Simulation summary

compound & method & remark & result \\
\hline
N-for-O substitution in amorphous Ga-Zn oxide with 1 Ga to every 5 Zn & DD-PBE0 & a learned potential made the glass; not checked against measurements, and a related check on crystals missed; a single hole may be bound too weakly & standard deviation among sites of the thermodynamic charge transition level (+1/0) 0.54 eV; standard deviation among sites of the thermodynamic charge transition level (0/-1) 0.33 eV; width (standard deviation) of the distribution over sites of VBM-referenced (+1/0) transition levels 0.56 eV; width (standard deviation) of the distribution over sites of VBM-referenced (0/-1) transition levels 0.34 eV \\
N on O's site in amorphous In-Ga-Zn oxide (In:Ga:Zn = 1:1:2) & HISS & a learned potential made the glass; not checked against measurements, and a related check on crystals missed & standard deviation among sites of the thermodynamic charge transition level (+1/-1) 0.35 eV; width (standard deviation) of the distribution over sites of VBM-referenced (+1/-1) transition levels 0.34 eV \\
interstitial O in amorphous Ga2O3 & HSE06 hybrid DFT & a learned potential made the glass; not checked against measurements, and a related check on crystals missed & standard deviation among sites of the thermodynamic charge transition level (0/-2) 0.20 eV; width (standard deviation) of the distribution over sites of VBM-referenced (0/-2) transition levels 0.24 eV \\
Cl_O in amorphous In-Ga-Zn-O (In:Ga:Zn = 2:1:2) & HISS & a learned potential made the glass; not checked against measurements; some of its traps are shallow in r2SCAN, and may ionise in a larger cell & standard deviation among sites of the thermodynamic charge transition level (+1/-1) 0.52 eV \\
V_O+2H complex in a-GaZnO (Ga:Zn = 1:1) & HSE06 hybrid DFT & a learned potential made the glass; not checked against measurements; the RPA puts such levels lower in energy & standard deviation among sites of the thermodynamic charge transition level (+2/0) 0.28 eV; standard deviation of the (+2/0) charge transition level over sites, after any downhill hop in each charge state 0.19 eV \\
V_O+2H complex in a-InZnO (In:Zn = 5:1) & DD-PBE0 & a learned potential made the glass; not checked against measurements & standard deviation among sites of the thermodynamic charge transition level (+2/0) 0.18 eV; standard deviation of the (+2/0) charge transition level over sites, after any downhill hop in each charge state 0.18 eV \\
N on O's site in amorphous In-Ga-Zn oxide (In:Ga:Zn = 2:2:1) & DD-PBE0 & a learned potential made the glass; not checked against measurements, and a related check on crystals missed & standard deviation among sites of the thermodynamic charge transition level (+1/-1) 0.20 eV; width (standard deviation) of the distribution over sites of VBM-referenced (+1/-1) transition levels 0.22 eV \\
an O vacancy in amorphous In-Ga-Zn oxide (In:Ga:Zn = 1:1:4) & HSE06 (relaxed in HSE06) & a learned potential made the glass; not checked against measurements; the RPA puts such levels lower in energy; some of its traps are shallow in r2SCAN, and may ionise in a larger cell & standard deviation among sites of the thermodynamic charge transition level (+2/0) 0.36 eV; standard deviation of the (+2/0) charge transition level over sites, after any downhill hop in each charge state 0.33 eV; SD over sites of the +2/0 charge transition level, without a site change between charge states 0.24 eV \\